First-principles data

hexagonal Cs2AgAuTe2 (space group P-6m2) by r2SCAN meta-GGA -> density ρ 6.125 g cm⁻³, average distance from each atom to its closest neighbor 3.160 Å, lattice parameter along the a axis 4.795 Å, cell parameter along the c axis 11.25 Å, average Cs-site bond length (12 nearest neighbors) 3.946 Å
monoclinic ordered Ba2PI0.5Br0.5 (space group P2/m) by r2SCAN meta-GGA -> density ρ 4.316 g cm⁻³, average distance from each atom to its closest neighbor 3.299 Å, lattice parameter along the a axis 8.195 Å, b lattice parameter 4.732 Å, cell parameter along the c axis 8.565 Å, β (conventional cell) 108.6 deg
cubic Ba2IrPtO6 (space group Fm-3m) by r2SCAN meta-GGA (remark: not the ground state) -> density ρ 9.234 g cm⁻³, average distance from each atom to its closest neighbor 2.180 Å
orthorhombic AuAs (space group Cmcm) by DFT (PBEsol) -> density ρ 10.65 g cm⁻³, average distance from each atom to its closest neighbor 2.606 Å, lattice parameter along the a axis 4.701 Å, b lattice parameter 7.722 Å, cell parameter along the c axis 4.669 Å, average As-site bond length (5 nearest neighbors) 2.632 Å
KBiW2O8 (space group I-4) by r2SCAN meta-GGA -> density ρ 7.229 g cm⁻³, average distance from each atom to its closest neighbor 1.915 Å, lattice parameter along the a axis 5.391 Å, cell parameter along the c axis 11.76 Å, average K-site bond length (8 nearest neighbors) 2.637 Å; vs expt.: KBiW2O8 (C2/c): density 7.51 g/cm³ (single crystal, calculated from the unit cell, X-ray density)
tetragonal Ti2Mo2Rh (space group I4/mmm) by r2SCAN meta-GGA -> density ρ 8.493 g cm⁻³, average distance from each atom to its closest neighbor 2.687 Å, lattice parameter along the a axis 3.116 Å, cell parameter along the c axis 15.73 Å, average Rh-site bond length (8 nearest neighbors) 2.699 Å
hexagonal Hf2SiC (space group P6_3/mmc) by r2SCAN meta-GGA -> density ρ 10.67 g cm⁻³, average distance from each atom to its closest neighbor 2.406 Å, lattice parameter along the a axis 3.269 Å, cell parameter along the c axis 13.36 Å, average C-site bond length (6 nearest neighbors) 2.275 Å
orthorhombic RbNaTiO3 (space group Cmcm) by HSE06 hybrid DFT -> density ρ 3.768 g cm⁻³, average distance from each atom to its closest neighbor 2.095 Å, lattice parameter along the a axis 5.898 Å, b lattice parameter 11.05 Å, cell parameter along the c axis 5.529 Å, average distance between Rb and its 22 nearest neighbours 3.373 Å
trigonal SrYZn2Si2 (space group P-3m1) by r2SCAN meta-GGA -> density ρ 4.649 g cm⁻³, average distance from each atom to its closest neighbor 2.675 Å, lattice parameter along the a axis 4.159 Å, cell parameter along the c axis 8.667 Å, average Y-site bond length (12 nearest neighbors) 3.097 Å
tetragonal NiCu2Zn3 (space group P4/mmm) by r2SCAN meta-GGA -> density ρ 8.689 g cm⁻³, average distance from each atom to its closest neighbor 2.525 Å, lattice parameter along the a axis 2.686 Å, cell parameter along the c axis 10.12 Å, average Cu-site bond length (13 nearest neighbors) 2.663 Å
tetragonal AgLa2Y (space group I-4m2) by r2SCAN meta-GGA -> density ρ 6.586 g cm⁻³, average distance from each atom to its closest neighbor 3.376 Å, lattice parameter along the a axis 4.775 Å, cell parameter along the c axis 10.50 Å, average Ag-site bond length (12 nearest neighbors) 3.491 Å
trigonal Y2LuAuZn2 (space group P-3m1) by DFT (PBEsol) -> density ρ 8.754 g cm⁻³, average distance from each atom to its closest neighbor 2.965 Å, lattice parameter along the a axis 4.947 Å, cell parameter along the c axis 6.091 Å, average Lu-site bond length (8 nearest neighbors) 3.013 Å